First-principles data

With r²SCAN, we obtain for N_O in amorphous In-Ga-Zn-O (In:Ga:Zn = 2:3:1) (original O-site coordination: 1 Ga + 2 In at 1.87, 2.12 and 2.14 Å, respectively) (remark: a learned potential made the glass; not checked against measurements, and a related check on crystals missed; a single hole may be bound too weakly; one site in one model) an effective U of the defect of -0.07 eV.

Calculations on an interstitial O2 molecule in amorphous In-Ga-Zn oxide (In:Ga:Zn = 2:1:3) (at a site beside a void where it rests at charge 0 as a triplet O2 molecule, with O bonded to no metal, and O bonded to no metal) with HSE06 (remark: a learned potential made the glass; not checked against measurements, and a related check on crystals missed; one site in one model) yield an effective U of the defect of -0.41 eV.